With GGA-PBE, we obtain for the (11-20) surface of CdHgZnS3 (space group P3m1) (4.1 Å film) an IP of 5.92 eV.

With HSE06@PBE, we obtain for a sheet of CdCl2 (space group R-3m) (4 layers) an IP of 8.92 eV.

With WC, we obtain for the (11-20) surface plane of rhombohedral ordered Cs0.25K0.75Cl (space group R-3m, no. 166) (d_slab = 6.9 Å) an IP of 5.21 eV.

Calculations on the (11-20) surface plane of rhombohedral ordered Ga0.8Al0.2Sb (space group R3m, no. 160) (d_slab = 8.7 Å) with r2SCAN+D4 yield an IP of 4.77 eV.

As measured, SiO2 (amorphous) has an ionisation energy of 9.4 eV. Calculations on the (100) surface of stishovite (SiO2) (space group P42/mnm) (6.3 Å film) with WC yield an IP of 8.61 eV.

Experiment gives SnO (P4/nmm) an ionisation energy of 4.65 eV (film, p-type, measured in air, photoelectron spectroscopy in air). Calculations on a 2D form of α-SnO (space group P4/nmm, no. 129) (2-layer stack) with DFT-LDA yield an IP of 4.70 eV.

In the lab, Bi2Te3 (R-3m) shows an ionisation energy of 5.3 eV (photoemission threshold). With PBE+D3, we obtain for a 2D form of rhombohedral Bi2Te3 (space group R-3m, no. 166) (1 layer thick) an IP of 5.35 eV.

Calculations on the (11-20) surface of InGaPAs (space group R3m) (8.1 Å film) with GGA-PBE yield an IP of 5.11 eV.

Experiment gives HgTe (F-43m) an ionisation energy of 5.5 eV (photoelectric threshold). With GGA-PBE, we obtain for the (10-10) surface plane of wurtzite HgTe (d_slab = 12.0 Å) an IP of 4.95 eV.

Calculations on the (11-20) surface plane of rhombohedral Zn4CdS4Te (space group R3m, no. 160) (d_slab = 6.0 Å) with GGA-PBE yield an IP of 5.68 eV.

Calculations on the (110) surface of GeSiO4 (space group C2221) (15.2 Å film) with GGA-PBE yield an IP of 8.24 eV.

Calculations on a 2D form of monoclinic ZrHf2S4Te2 (space group C2/m, no. 12) (2-layer stack) with optB88-vdW yield an IP of 5.70 eV.

With PBE0@PBE, we obtain for the (110) surface plane of tetragonal WMgO4 (space group I41/amd, no. 141) (d_slab = 9.5 Å) an IP of 8.84 eV.

Calculations on the (11-20) surface plane of trigonal ordered In0.5Al0.5As (space group P3m1, no. 156) (d_slab = 6.2 Å) with HSEsol yield an IP of 5.78 eV.

Calculations on a sheet of Cu2WS4 (space group P-42m) (2 layers) with vdW-DF-cx yield an IP of 5.78 eV.

With HSE, we obtain for a neutral Bi-on-In antisite defect in a sheet of InBiBr6 (with +2.4% equibiaxial in-plane strain applied to a 32-atom cell) an IP of 7.80 eV.